Simulation summary

formula  case  theory  remark  isotropic ²⁹Si hyperfine coupling a [MHz]  axial ²⁹Si hyperfine coupling b (A∥ = a + 2b) [MHz]
elemental silicon  Pt_Si, charge +1, spin 1/2, about C3v symmetry, nucleus: Si with 4 Si at 2.35 to 2.37 Å, 7.79 Å from the atom with the most spin, mean of 3 alike  PBEsol on HSE06 geometries  the isotropic part lacks core polarization  -11.5  -1.99
beta-trisilicon tetranitride  B_Si–H_i pair, charge -1, spin 1/2, about C1 symmetry, nucleus: Si with 4 N at 1.73 to 1.74 Å, 2.79 Å from the atom with the most spin  PBEsol on HSE06 geometries  this charge is never the stable one; the isotropic part lacks core polarization  -1.93  -0.49
4H-carborundum  C_i–F_i pair, 4H polytype, charge -2, spin 1/2, about Cs symmetry, nucleus: Si with 5 C at 1.90 to 1.93 Å, 1.93 Å from the atom with the most spin  PBEsol on HSE06 geometries  the isotropic part lacks core polarization  22.1  -2.71